First-principles data

tetragonal Cu4In2Sr (space group I4/mcm, tetragonal), (310) face by r2SCAN (remark: on (310), C next to Sr, H to Cu and Sr) → r2SCAN activation energy for CH4 dissociation from the gas phase 0.963 eV, r2SCAN activation energy for dissociation of adsorbed CH4 1.15 eV, E_TS(CH4 dissociation, r²SCAN) 0.96 eV
orthorhombic Ge3LiP3 (space group Pbam, orthorhombic) by the study of doping limits (r2SCAN, against HSE06's band edges) → Fermi-level limit for hole doping, measured upward from the top of the valence band 0.31 eV, n-type doping limit below the conduction band minimum 0.45 eV
monoclinic LiO4SiY (space group P21/c, monoclinic) by r2SCAN+U ΔSCF, scaled to measurement → est. first 4f-to-5d transition energy of Ce(III) in absorption 3.79 eV
tetragonal praseodymium orthovanadate (space group I41/amd, tetragonal) by r2SCAN (remark: 4f moments left out) → net magnetic moment μ 0.00 μB/atom
MnBe3 (space group P4/mmm) by r2SCAN → calculated bandgap energy 0.00 eV
cubic Ga8NSb7 (space group F-43m, cubic) by r2SCAN → shear modulus μ 25 GPa, Young modulus 66 GPa
Pd13B2 (space group P-1), (103) surface by r2SCAN → work function Φ 5.07 eV
monoclinic BCuSSe (space group Cc, monoclinic) by the study of doping limits (r2SCAN, against HSE06's band edges) → n-type doping limit below the conduction band minimum 1.71 eV, Fermi-level limit for hole doping, measured upward from the top of the valence band -0.89 eV, minimum of the electron and hole doping limits -0.89 eV